Computed values

Compound  System  Theory  Remark  v_L along c at constant D [km/s]
wurtzite-structure AlN containing 4.17 at.% gallium and 4.17 at.% yttrium relative to total cations  relaxed lattice parameters and positions (zero stress), one Al44Ga2Y2N48 SQS, no configurational averaging  DFT-HSE06  -  10.43
wurtzite-structure Al0.75Sc0.25N containing 8.33 at.% zinc and 8.33 at.% hafnium relative to total cations  relaxed lattice parameters and positions (zero stress), one Al28Sc12Hf4Zn4N48 SQS, no configurational averaging  DFT-PBEsol  -  7.43
wurtzite-structure AlN containing 8.33 at.% zinc and 8.33 at.% tin relative to total cations  relaxed lattice parameters and positions (zero stress), one Al40Zn4Sn4N48 SQS, no configurational averaging  DFT-HSE06  -  9.76
Si,C-codoped wurtzite Al0.67Sc0.33N with 8.33% of the cation sites occupied by Si and 8.33% of the anion sites by C  relaxed lattice parameters and positions (zero stress), one Al28Sc16Si4C4N44 SQS, no configurational averaging  DFT-r2SCAN  -  8.94
Y-substituted wurtzite AlN (25% of all cation sites) with substitution limited to every second c-plane cation layer  Al36Y12N48 cell at its equilibrium lattice parameters  DFT-PBEsol  -  8.47
Ga0.75Sc0.25N (wurtzite), B content 4.17% of cation sites  relaxed lattice parameters and positions (zero stress), one Ga34Sc12B2N48 SQS, no configurational averaging  DFT-HSE06  not checked against measurements  7.41
wurtzite Al0.67Sc0.33N with Ti on 4.17% of the cation sites and C on 4.17% of the anion sites  stress-free, one quasi-random Al30Sc16Ti2C2N46 cell  DFT (LDA)  -  8.37
Al0.75Sc0.25N (wurtzite), La content 2.08% of cation sites  relaxed lattice parameters and positions (zero stress), one Al35Sc12LaN48 SQS, no configurational averaging  r2SCAN+rVV10  -  9.19
wurtzite-structure AlN containing 16.7 at.% calcium and 16.7 at.% silicon relative to total cations  (0001) layer biaxially strained by +1%, one Al32Ca8Si8N48 quasirandom cell, no configurational averaging  DFT-PBEsol  not checked against measurements  9.37
defective WZ ZnO with an uncompensated vacancy fraction of 4.17% on the O sublattice  Zn48O46 cell at its equilibrium lattice parameters  DFT-r2SCAN  not checked against measurements  6.13
wurtzite-structure AlN containing 8.33 at.% magnesium and 8.33 at.% silicon relative to total cations  relaxed lattice parameters and positions (zero stress), one Al40Mg4Si4N48 SQS, no configurational averaging  DFT-r2SCAN  -  10.93
Ge-substituted wurtzite Al0.67Sc0.33N (cation-site fraction 12.5%) with compensating cation vacancies (cation-site fraction 4.17%)  relaxed lattice parameters and positions (zero stress), one Al24Sc16Ge6N48 SQS, no configurational averaging  DFT (LDA)  -  8.03
wurtzite-structure GaN containing 25 at.% calcium and 25 at.% titanium relative to total cations  relaxed lattice parameters and positions (zero stress), one Ga24Ca12Ti12N48 SQS, no configurational averaging  r2SCAN+rVV10  not checked against measurements  6.81
wurtzite AlN with Zn on 8.33% of the cation sites and Si on 8.33% of the cation sites  (0001) film at +1% biaxial strain, one quasi-random Al40Zn4Si4N48 cell  DFT-r2SCAN  not checked against measurements  10.44
AlN (wurtzite), In content 25% of cation sites  relaxed lattice parameters and positions (zero stress), one Al36In12N48 SQS, no configurational averaging  DFT-r2SCAN  -  8.96
Si-substituted wurtzite Al0.75Sc0.25N (cation-site fraction 18.8%) with compensating cation vacancies (cation-site fraction 6.25%)  relaxed lattice parameters and positions (zero stress), one Al24Sc12Si9N48 SQS, no configurational averaging  r2SCAN+rVV10  -  8.82
Al0.83Sc0.17N (wurtzite), Ga content 16.7% of cation sites  relaxed lattice parameters and positions (zero stress), one Al32Sc8Ga8N48 SQS, no configurational averaging  DFT (LDA)  -  9.09
wurtzite GaN with Sc on 16.7% of the cation sites, with the dopants confined to every second basal plane  stress-free, Ga40Sc8N48 cell  r2SCAN+rVV10  not checked against measurements  7.71
Ge-substituted wurtzite AlN (cation-site fraction 12.5%) with compensating cation vacancies (cation-site fraction 4.17%)  relaxed lattice parameters and positions (zero stress), one Al40Ge6N48 SQS, no configurational averaging  r2SCAN+rVV10  -  10.25
AlN (wurtzite), Er content 33.3% of cation sites  relaxed lattice parameters and positions (zero stress), one Al32Er16N48 SQS, no configurational averaging  DFT (LDA)  -  6.63
wurtzite-structure AlN containing 16.7 at.% beryllium and 16.7 at.% hafnium relative to total cations  relaxed lattice parameters and positions (zero stress), one Al32Be8Hf8N48 SQS, no configurational averaging  r2SCAN+rVV10  -  7.97
wurtzite AlN with B on 25% of the cation sites, with the dopants confined to every second basal plane  stress-free, Al36B12N48 cell  r2SCAN+rVV10  -  11.80
charge-compensated wurtzite Ga0.75Sc0.25N with 4.17% of the cation sites and 4.17% of the N sites vacant  relaxed lattice parameters and positions (zero stress), one Ga34Sc12N46 SQS, no configurational averaging  DFT (LDA)  not checked against measurements  6.80
Al0.67Sc0.33N (wurtzite), Ga content 16.7% of cation sites  (0001) layer biaxially strained by -3%, one Al24Sc16Ga8N48 quasirandom cell, no configurational averaging  DFT (LDA)  not checked against measurements  8.75